Simulation summary

With r²SCAN+rVV10, we obtain for the reaction Hthd → thd* + H* (by O-H scission; Hthd = 2,2,6,6-tetramethyl-3,5-heptanedione (enol)) on clean Mo(110) (1.54 nm² cell) a dTS(O–H) of the bond cleaved in the reaction of 1.21 Å, a lower limit of the transition-state imaginary frequency of 1375 cm^-1 and a zero-point energy correction to the transition-state energy relative to the separated reactants of -0.31 eV.